Calculated properties

Calculations on ordered Mg0.6Zn0.3Cd0.1O in Pm, No. 6 with HSE06 (remark: doubtful: it includes the strain energy of another functional's geometry) yield a ΔE_mix vs. R-3m Mg3Zn2O5 and R-3m Mg3Cd2O5 of 14.57 meV per atom.